Calculations on CoNi (C2/m) with optB86b-vdW yield a ΔH_f of 0.0 eV atom⁻¹. Calculations on Pt3RuSr2Si4 (P-4m2) with AM05 yield a ΔH_f of -0.9 eV atom⁻¹. With SCAN, we obtain for Al6AsSb5 (Pmm2) (remark: doubtful: it includes the strain energy of another functional's geometry) a ΔH_f of -0.3 eV atom⁻¹. With r2SCAN+rVV10, we obtain for V3WS4Te4 (P-6m2) (remark: doubtful: it includes the strain energy of another functional's geometry) a ΔH_f of -0.6 eV atom⁻¹.